Calculated properties

amorphous SiO2 with 4.1 OH groups/nm², C atom (in C2H2; bonded to H and C, and to Si of the surface) of reacted C2H2 (inserted into a surface Si-O bond), coverage = 0.69/nm2 / r2SCAN ΔSCF on r2SCAN+rVV10 geometries (remark: not checked against measurements; one small patch, and a learned potential made the glass; the surface is metastable, as it has a lower form; other products may be lower) / core-level C 1s binding-energy shift (relative to C bonded to H and C in gaseous C2H2) -1.44 eV / initial-state part of the C 1s shift (relative to C bonded to H and C in gaseous C2H2) 0.32 eV / final-state (screening) part of the C 1s shift (relative to C bonded to H and C in gaseous C2H2) -1.76 eV